First-principles data

diamond-cubic germanium [Fd-3m], O_i–B_Ge complex, at the experimental lattice parameters, charge state -1
functional: r2SCAN meta-GGA
average partial charge from Bader analysis of 3 germanium atoms 4.4 Å away from the defect center: -0.02 e